At the rev-vdW-DF2//r²SCAN+rVV10 level, the reaction RuCpEt(CO)2 → Ru(C5H5)(CO)2* + Et* (RuCpEt(CO)2 = dicarbonyl(cyclopentadienyl)(ethyl)ruthenium) at a full inhibitor layer of butanethiol (bound by BuSH → C4H9S* + ½ H2; 5.6 per nm²), less one molecule per cell, on clean TiN(100) surface (in-plane cell area 1.78 nm²) (remark: not checked against measurements; from a constrained structure, not a true saddle; the inhibitors move aside, over an unknown barrier; the reference layer relaxed to a lower form) shows an apparent activation energy relative to the separated reactants of 3.71 eV and a ΔETS = ETS(with inhibitor) − ETS(without inhibitor), best site on each surface of 3.77 eV.